compound; theory; remark; reaction threshold energy from thermochemistry at 0 K [eV]
gas-phase electron-impact dissociative ionization e + FeF(CO)2 → Fe(CO)2⁺ + F + 2e; PBE0-D3(BJ)//ωB97X-D3(BJ); "not checked against measurements; a ground state's spin is unsure"; 11.42